Computed values

SnSiGe₅C (space group Cm) by HSE06 (remark: doubtful: it includes the strain energy of another functional's geometry) → formation energy referenced to the Cm phases of SnSi₆C and SnGe₆C 15.97 meV per atom
SnSi₄Ge₂C (space group Cm) by r2SCAN+SOC → formation energy referenced to the Cm phases of SnSi₆C and SnGe₆C 7.909 meV per atom